Calculated properties

| formula | space group | system | method | remark | result |
|---|---|---|---|---|---|
| Mo interstitial in a-ZrO₂ | - | q = 0, average of the lowest-energy sites of the cells | PBEsol on r²SCAN geometries | not checked against measurements; a learned potential made the glass; an electronic state is unsure; this method may prefer other sites | solution energy (against bulk Mo) 2.70 eV; solution energy (against a free Mo atom) -4.42 eV |
| densified vitreous SiO₂ | - | reaction Si-O + NH3 → Si-NH2 + H-O of one molecule with one Si-O bond, representative scissile bond of 1.62 Å, attacked Si center 4-fold coordinated by O, departing O 2-fold by Si with a bond angle of 125° | PBE0-D3(BJ) on r²SCAN+rVV10 geometries | barely checked against measurements; the glass is a bond-switching model; other bonds change too; probably about 0.2 eV too low, to judge by coupled cluster on molecules; includes the molecule's move from another atom, where it may react more easily; a higher saddle may lie on the way | activation barrier (from the molecule's lowest state beside the bond) 1.66 eV |
| gas-phase dissociation PMe2(SiMe3)⁺ → PMe(SiMe3) + CH3⁺ | - | - | ωB97M-V//ωB97X-D3(BJ) | not checked against measurements | dissociation energy at 0 K 5.54 eV |
| Al(C₂H₅)₃* → Al(C₂H₅)₂* + C₂H₅* on the (110) face of RhAl, Al/Rh-terminated, with 5.9 Cl nm⁻² preadsorbed | - | 1.01 nm² of surface per periodic cell | rev-vdW-DF2 | this method missed its lab check on clean surfaces' barriers; the saddle has no imaginary mode on a rigid slab; the layer rearranges into a higher form than its reference, and a lower one may exist; any barrier to entering the layer is left out | energy of the transition state relative to the gas-phase reactant -0.69 eV |
| thermal atomic layer deposition of Ru on Ru(10-11) using RuCp2 and NH₃ | - | doses: 10 Pa for 2 s then 100 Pa for 10 s, with 5 s purges | a mean-field microkinetic model on RPBE//rev-vdW-DF2 (worse than guessing on published processes) | this model missed its lab check; the model has no sink for the precursor's carbon, so any that stays limits growth; no growth of Ru; that may be false, as this functional puts deposition too far uphill | net Ru growth per cycle (100 °C) 0.00 atoms/nm²; net Ru growth per cycle (200 °C) 0.00 atoms/nm²; net Ru growth per cycle (300 °C) 0.00 atoms/nm²; net Ru growth per cycle (400 °C) 0.00 atoms/nm² |
| CHOH on Mo(110) with 1.8 preadsorbed CH₂CHCHCH₂ per nm² | - | 1.12 nm² of surface per periodic cell | optB88-vdW//rev-vdW-DF2 | the same calculation in rev-vdW-DF2 missed its lab check on clean surfaces; the layer has a lower arrangement that the search missed | formation energy (against CH4(g), H2O(g) and H2(g)) 1.09 eV |
| cubic yttrium oxide | - | pair made of a Ge atom occupying an Y lattice site and a Si atom occupying an Y lattice site (Ge_Y–Si_Y), charge +2, C1 symmetry, local vibrational mode: the 2nd highest of 4 found about its light atoms | r²SCAN | - | share of the mode's kinetic energy (on the defect's Si) 0.43; share of the mode's kinetic energy (on an O 1.69 Å from the defect's Si, the highest in share of 3 such) 0.25; share of the mode's kinetic energy (on an O 1.69 Å from the defect's Si, the 2nd highest in share of 3 such) 0.15; share of the mode's kinetic energy (on an O 1.69 Å from the defect's Si, the 3rd highest in share of 3 such) 0.10; angle of the motion from a ⟨100⟩ direction (for the defect's Si) 20 degrees |
| V_O+H complex in a-SnZnO with Sn:Zn = 1:1 | - | total charge +1, r(H–Zn) = 1.65 Å, r(H–Sn) = 1.98 Å, r(H···O) = 2.60 Å to the nearest O | r²SCAN | a learned potential made the glass; this method's wavenumbers just missed their lab check | highest harmonic wavenumber of H 1551 cm-1; Bader charge of H -0.44 e |
| SiH2I2 adsorbed on Si-terminated tetragonal WSi2(112) precovered with 5.6 I per nm² | - | 1.24 nm² cell | rev-vdW-DF2 | the surface itself rearranges; the layer has a lower arrangement that the search missed; may include a further rebuilding of the surface | net Bader charge on the adsorbate 0.00 e; work function change on adsorption 0.10 eV; highest harmonic wavenumber of the adsorbate 2198 cm-1 |
| adsorbate-free Cu₂O(111) | - | etch step COF2(g) → COF (on 1 Cu and 1 O) + F (on 2 Cu), with the surface's Cu-Cu formed, and Cu-Cu, Cu-Cu, Cu-O and Cu-O parted (COF2 breaking its C-F bond), simulation cell with a 1.24 nm² cross-section parallel to the surface | rev-vdW-DF2//r²SCAN+rVV10 | not checked against measurements; the reference surface relaxed to a lower form; the surface is metastable, as it has a lower form | reaction energy (from the separated reactants to the product) -1.60 eV |
| reaction Ti(N(CH3)2)2Cl2* → Ti(N(CH3)2)Cl2* + N(CH3)2* on Al-terminated γ-TiAl(110) precovered with 3.7 N(CH3)2 per nm² | - | 1.37 nm² of surface per periodic cell | rev-vdW-DF2 | this method missed its lab check on clean surfaces' barriers; the layer rearranges into a higher form than its reference, and a lower one may exist; it binds differently on the clean surface | energy of the transition state less that on the clean surface, both relative to the gas 3.62 eV |
| m-phase HfO₂ (P21/c) containing barium at 6.25% and tungsten at 6.25% of all cations | - | fully relaxed, single Hf₂₈Ba₂W₂O₆₄ SQS | HSE | - | mean static permittivity (at fixed strain) 22.1; lowest principal static permittivity (at fixed strain) 17.3; middle principal static permittivity (at fixed strain) 21.6; highest principal static permittivity (at fixed strain) 27.5 |
| amorphous Ga-Zn mixed oxide with a molar Ga-to-Zn ratio of 2:1 | - | O atom (bonded to 2 Ga and 2 Zn; 2.90 Å from the defect) at an O vacancy holding one H (charge -1; as H on metal; the missing O was bonded to 2 Ga and 1 Zn; nearest metals Ga at 1.4 Å, Zn at 1.8 Å, Ga at 2.2 Å, Ga at 3.1 Å and Ga at 3.2 Å) | r²SCAN | not checked against measurements; a learned potential made the glass; metals trap two of the electrons; without the cell's charged background, about 0.2 eV higher per unit of positive charge; with the core hole its sign may differ | initial-state O 1s binding-energy shift (relative to its element's mean in the defect-free film) 0.04 eV; initial-state O 1s binding-energy shift (relative to the same atom without the defect) 0.12 eV |
| amorphous In-Ga-Zn-O (In:Ga:Zn = 1:3:6) | - | Zn atom (bonded to 4 O; 2.03 Å from the defect) at an O vacancy (charge +2; the missing O was bonded to 1 Ga and 3 Zn; nearest metals Zn at 2.0 Å, Zn at 2.1 Å, Zn at 2.1 Å, Ga at 2.5 Å and Zn at 3.2 Å) | r²SCAN | such values missed their lab check; a learned potential made the glass | quadrupole coupling C_Q of ⁶⁷Zn 20.2 MHz; field-gradient asymmetry η 0.32 |
| dinickel silicide (Ni₂Si) | Pnma | vacancy-assisted In migration, Ni-site species + V_Ni pair, cell setting with b < a < c | PBEsol on r²SCAN geometries | not checked against measurements | solute-vacancy binding energy (positive if they attract) 0.44 eV |
| (0001) surface of AlN with three fluorine atoms for every four outermost aluminum atoms | - | C atom (bonded to 3 H and C; C-C 1.47 Å) of intact adsorbed acetylacetone (enol), θ = 1.00 nm⁻² | r²SCAN+rVV10 | the slab has an unscreened polarization field; a bond of the surface opens | shortest bond length C-H 1.09 Å; longest bond length C-H 1.10 Å; height above the adsorbate-free surface's top heavy atom 1.8 Å |
| otherwise H-terminated Si(110) | - | band of the symmetric Si-Cl stretch of Cl bonded to Si (one mode per cell) at the reacting site after the step SiHCl3(g) → SiHCl2* + Cl* (at two bonded surface atoms (bare Ge and bare Ge)), cell covering 1.3 square nanometres | r²SCAN+rVV10 | the product may have lower forms | mean length of the stretching bonds 2.050 Å; Cartesian force constant between the bond's two atoms (along the bond) 14.7 eV/Å² |
| bare a-InGaZnO₄ surface | - | C atom (in a molecule with no bond to the surface; bonded to 3 H and Si; C-Si 1.86 Å; one of 3 alike) of intact adsorbed SiMe4, θ = 0.86 nm⁻² | r²SCAN+rVV10 | one small patch, and a learned potential made the glass | bond length C-H 1.09 Å; height above the adsorbate-free surface's top heavy atom 3.6 Å |
| SiO₂/Si(001) | - | Si dangling bond (backed by three Si, a centre of the Pb family) near the interface, 0.9 Å into the Si from interface 1, total charge 0, reaction: Si-Cl + H2O → Si-OH + HCl | HISS | one path at one site in one model; the climb out of an intermediate well exceeds this barrier; more than one step, with one saddle converged; the products have a lower arrangement; not checked against measurements | reverse barrier 0.02 eV |
| H2O adsorbed on Ir(211) precovered with 1.6 (EtCp) per nm² | - | 1.82 nm² cell | r²SCAN+rVV10//rev-vdW-DF2 | the same calculation in rev-vdW-DF2 missed its lab check on clean surfaces | adsorption energy (negative if bound) -0.79 eV |
| the reaction CCO* → C2* + O* on Rh(211) precovered with 3.7 CHC per nm² | - | 1.07 nm² cell | optB88-vdW//rev-vdW-DF2 | not checked against measurements | reaction energy (each species adsorbed separately) 1.23 eV |
| Cl-modified Al(100) (6.3 Cl nm⁻² added to the bare surface) | - | recoil ejection of AlCl2 from the surface, single-trajectory MD, 2.807 eV recoil of the whole AlCl₂ group along the outward surface normal, 2 Al-Cl bonds to the surface, Al 1.81 Å below the highest atom, 1.27 nm² cell, 0 K, departing fragment including ligands taken along by the kicked atoms and excluding any that broke off | r²SCAN molecular dynamics | - | kinetic energy of the departing fragment along the normal (at 23.28 fs) 2.17 eV; kinetic energy of the departing fragment along the normal (at 50.49 fs) 1.05 eV; kinetic energy of the departing fragment along the normal (at 97.24 fs) 0.47 eV; kinetic energy of the departing fragment along the normal (at 186.84 fs) 0.10 eV; kinetic energy of the departing fragment along the normal (at 330.98 fs) 0.08 eV |
| bare Ni(111) | - | ordered monolayer of the phosphonic acid C11H23O3P (R-PO(OH)2 → RPO3H* + ½ H2, R = undec-10-enyl), 3.85 molecules per nm², 1 per cell | BEEF-vdW on rev-vdW-DF2 geometries | not checked against measurements | reaction energy per molecule (from the uncoated surface and the gas, negative if favourable) -1.61 eV; work function of the uncoated surface 5.28 eV |
| amorphous Ga-Zn oxide (Ga:Zn = 1:2) | - | O atom (bonded to 1 Ga and 3 Zn at 1.84 to 2.09 Å) (the lower in coupling of 2 such), defect-free, quenched sample 3 | r²SCAN | such values missed their lab check; a learned potential made the glass; the sign means little, as η is near 1 | quadrupole coupling C_Q of ¹⁷O 2.14 MHz; field-gradient asymmetry η 0.91 |
| β-Si3N4(10-10) with 4.5 NH2 and 4.5 NH per nm² | - | etch step (*N)2SiF2 + HF(g) + HF(g) → (*N)SiF3 + *NH + HF(g) (HF breaking the Si-N back bond, with a second HF as the proton's relay; once the site has reacted with 1 HF), 1.32 nm² cell | r²SCAN+rVV10 | - | highest occupied level of the slab (before the step, relative to vacuum) -4.94 eV; lowest unoccupied level of the slab (before the step, relative to vacuum) -0.83 eV; change in the cell's outward dipole (at the transition state, from the surface before the step) -0.41 e Å |
| ordered AlSb₀.₇₅As₀.₂₅ | P-43m | interstitial P (Pᵢ), alloy with ordered site occupancies | HSE | a lower state may be missing; spin-orbit coupling matters here, and is left out; this method missed its lab check | transition level above valence band (+1/-1) 0.59 eV; transition level below conduction band (+1/-1) 0.84 eV |
| bare m-HfO₂(001) surface | - | Si atom (bonded to 3 H and N, and to O and Hf of the surface) of intact adsorbed trisilylamine, θ = 0.95 nm⁻² | PBEsol ΔSCF on r²SCAN+rVV10 geometries | its lab check passed, but had no case like this; the surface is metastable, as it has a lower form; at best metastable, as a reacted form is lower; a bond of the surface opens | core-level Si 2p3/2 binding energy (from the vacuum level of the adsorbate-free surface, calibrated to one measured line) 107.11 eV |
| thermal atomic layer deposition of Pt on Pt(111) from Pt(CH₃)₂(CO)₂ and CH₃CH₂OH, with Pt(CH₃)₂(CO)₂ dosed first | - | doses: 10 Pa for 2 s then 100 Pa for 10 s, with 5 s purges | a mean-field microkinetic model on r²SCAN+rVV10//rev-vdW-DF2 (worse than guessing on published processes) | this model missed its lab check; the model has no sink for the precursor's carbon, so any that stays limits growth; self-limited growth, with solid C favoured | net Pt growth per cycle (200 °C) 13 atoms/nm² |
| otherwise clean (11-20)-oriented GaN surface | - | reaction N2H4(g) + C2H5* → N2H3* + C2H6(g) (exchange with a surface group; the molecule's H atom bonds to the surface group's C atom, and the rest of the molecule stays on the surface) at a surface Ga atom, neighbouring N site occupied by H, cell area 1.14 nm² | RPBE//r²SCAN+rVV10 | not checked against measurements | activation barrier (from the adsorbed state) 1.72 eV; transition-state energy (relative to the separated reactants) 0.68 eV; reverse barrier (from the adsorbed products) 0.72 eV |
| polar orthorhombic HfO₂ (space group 29) with cation-site Y at 6.25% and compensating O vacancies on 1.56% of the O sublattice | - | film orientation (111), biaxial strain +1%, one Hf₃₀Y₂O₆₃ SQS, switching path: uniform, polar ↔ spacer layer swap | r²SCAN | not checked against measurements | energy of the reversed state relative to the start, with the dopants left in place 12.7 meV per formula unit; spontaneous polarization (half the charge switched along c) 44.2 μC/cm² |
| O + Zn(C₂H₅)₂ → OH + Zn(C₂H₄)(C₂H₅) (abstraction, gas phase) | - | - | ωB97X-D3(BJ) | - | reaction entropy at 298 K and 1 bar 25.3 J/(mol K); zero-point contribution to the reaction enthalpy -15.4 kJ/mol |
| 4H-SiC(0001), with one OH on each top Si atom | - | reaction O-H* + SiH3(NiPr2) → O-SiH3* + HNiPr2 (first ligand exchange), 0.98 nm² cell | r²SCAN+rVV10 | on the hexagonally stacked one of this polytype's two terraces | Bader charge of the reacting O atom at the transition state -1.54 e; Bader charge of the reacting H atom at the transition state 0.57 e; Bader charge of the reacting Si atom at the transition state 2.87 e; Bader charge of the reacting N atom at the transition state -1.40 e |